Simulation summary

HfZrO4 in Pc, Al on Hf's site next to La on Zr's site, polar orthorhombic phase, Hf and Zr in alternate (001) planes, charge -1, spin 1/2, about C1 symmetry, nucleus: O with 2 Zr at 2.05 to 2.16 Å and 1 Hf at 2.12 Å, 4.57 Å from the atom with the most spin | r2SCAN on HSE06 geometries (remark: this charge is never the stable one) | quadrupole coupling eQVzz/h of ¹⁷O 1.50 MHz | net spin on the atom (in its Voronoi cell) 0.019 electrons
low quartz (SiO2), Zr atom occupying a Si lattice site complexed with a N atom occupying an O lattice site, charge +2, spin 1/2, about C1 symmetry, nucleus: O with 2 Si at 1.58 to 1.64 Å, 2.75 Å from the atom with the most spin | r2SCAN on HSE06 geometries | quadrupole coupling eQVzz/h of ¹⁷O -5.09 MHz | net spin on the atom (in its Voronoi cell) 0.025 electrons
zircon-type HfSiO4, H interstitial complexed with an Y atom occupying a Hf lattice site, charge +1, spin 1/2, about C1 symmetry, nucleus: O with 1 Si at 1.60 Å and 2 Hf at 2.12 to 2.26 Å, 2.63 Å from the atom with the most spin | r2SCAN on HSE06 geometries (remark: the sign means little, as η is near 1) | quadrupole coupling eQVzz/h of ¹⁷O -1.99 MHz
rock-salt MgO, missing O atom complexed with a B atom occupying a Mg lattice site, charge 0, spin 1/2, about Cs symmetry, nucleus: O with 5 Mg at 1.96 to 2.05 Å, 2.81 Å from the atom with the most spin, mean of 2 alike | r2SCAN on HSE06 geometries | quadrupole coupling eQVzz/h of ¹⁷O 1.60 MHz | net spin on the atom (in its Voronoi cell) 0.036 electrons
beta-Ga2O3, Cl atom occupying an O lattice site complexed with a Be atom occupying a Ga lattice site, charge +1, spin 1/2, on the Ga site with 4 O at a mean 1.84 Å and the O site with 3 Ga at a mean 1.91 Å, about C1 symmetry, nucleus: O with 3 Ga at 1.88 to 2.03 Å, 2.31 Å from the atom with the most spin | r2SCAN on HSE06 geometries | quadrupole coupling eQVzz/h of ¹⁷O -1.14 MHz | net spin on the atom (in its Voronoi cell) 0.332 electrons
θ-Al2O3 in C2/m, Mg on Al's site next to N on O's site, charge +1, spin 1/2, on the O site with 3 Al at a mean 1.83 Å and the Al site with 6 O at a mean 1.93 Å, about C1 symmetry, nucleus: O with 3 Al at 1.76 to 1.88 Å, 2.56 Å from the atom with the most spin | r2SCAN on HSE06 geometries | quadrupole coupling eQVzz/h of ¹⁷O 2.84 MHz | net spin on the atom (in its Voronoi cell) 0.029 electrons
monoclinic HfO2 in P21/c, Os atom occupying a Hf lattice site, charge +2, spin 1, about C1 symmetry, nucleus: O with 1 Os at 2.09 Å, 3 Hf at 2.22 to 2.30 Å and 2 O at 2.38 to 2.39 Å, 2.09 Å from the atom with the most spin | r2SCAN on HSE06 geometries | quadrupole coupling eQVzz/h of ¹⁷O -6.24 MHz | net spin on the atom (in its Voronoi cell) 0.013 electrons
cubic Y2O3, Fe atom occupying an Y lattice site, charge +1, spin 2, on the Y site with 6 O at a mean 2.28 Å, about Ci symmetry, nucleus: O with 1 Fe at 1.94 Å and 3 Y at 2.39 to 2.42 Å, 1.94 Å from the atom with the most spin, mean of 2 alike | r2SCAN on HSE06 geometries | quadrupole coupling eQVzz/h of ¹⁷O -5.12 MHz | net spin on the atom (in its Voronoi cell) 0.043 electrons
rutile (TiO2), F atom occupying an O lattice site complexed with a F atom occupying an O lattice site, charge +1, spin 1/2, about C1 symmetry, nucleus: O with 3 Ti at 1.86 to 2.04 Å, 2.04 Å from the atom with the most spin | HSE06 hybrid DFT (remark: this charge is never the stable one; the sign means little, as η is near 1) | quadrupole coupling eQVzz/h of ¹⁷O -1.26 MHz | field-gradient asymmetry η 0.92
monoclinic ZrO2, Cr atom occupying a Zr lattice site, charge -2, spin 2, about C1 symmetry, nucleus: O with 3 Zr at 2.06 to 2.18 Å, 2.8 Å from the atom with the most spin | r2SCAN on HSE06 geometries | quadrupole coupling eQVzz/h of ¹⁷O 0.67 MHz | net spin on the atom (in its Voronoi cell) 0.025 electrons
rutile SnO2 in P42/mnm, Cu on Sn's site, charge 0, spin 3/2, about C2v symmetry, nucleus: O with 1 Cu at 1.92 Å and 2 Sn at 2.05 Å, 1.92 Å from the atom with the most spin | r2SCAN on HSE06 geometries (remark: the ground state is unsure) | quadrupole coupling eQVzz/h of ¹⁷O 7.11 MHz | net spin on the atom (in its Voronoi cell) 0.170 electrons
zircon (ZrSiO4), N atom occupying an O lattice site complexed with a F atom occupying an O lattice site, charge -1, spin 1/2, about Cs symmetry, nucleus: O with 1 Si at 1.61 Å and 2 Zr at 2.15 to 2.18 Å, 2.15 Å from the atom with the most spin | r2SCAN on HSE06 geometries (remark: this charge is never the stable one; the sign means little, as η is near 1) | quadrupole coupling eQVzz/h of ¹⁷O -2.62 MHz